Q: What does r2SCAN give for a Zn atom (bonded to 4 O; 3.28 Å from the defect) at interstitial H (charge -1; as H on metal; nearest metals Zn at 1.7 Å, In at 1.8 Å, Ga at 2.5 Å, Zn at 3.3 Å and Zn at 3.3 Å) in InGaZnO4 (amorphous, quench rate = 270 K/ps) (remark: not checked against measurements; a learned potential made the glass; usually not the lowest form at this charge; without the cell's charged background, about 0.2 eV higher per unit of positive charge; with the core hole its sign may differ)?
A: The Zn 1s binding energy shift without final-state effects, relative to the Zn average in the defect-free film is 0.06 eV and the Zn 1s binding energy shift in the initial-state approximation, relative to the same atom without the defect is 0.13 eV.